Computed values

## Sc2O3 (space group #206), diffusion of the N_O-Vac_O complex, bixbyite, singly positive
HSE06 hybrid DFT results
migration barrier for 3D percolation: 1.49 eV
highest saddle-point energy for solute jumps: 1.39 eV